DFT results

Calculations on an O atom (bonded to 2 Ga and 2 Zn; 3.72 Å from the defect) at an O vacancy (charge +2; the missing O was bonded to 1 In, 1 Ga and 1 Zn; nearest metals Ga at 2.3 Å, In at 2.5 Å, Zn at 2.7 Å, Ga at 2.7 Å and Ga at 3.2 Å) in InGaZnO4 with an amorphous structure with r²SCAN (remark: not checked against measurements; a learned potential made the glass; without the cell's charged background, about 0.2 eV higher per unit of positive charge; with the core hole its sign may differ) yield an initial-state O 1s core-level binding energy shift relative to the O average in the defect-free film of -0.20 eV and a change in the atom's initial-state O 1s binding energy on introducing the defect of -0.04 eV.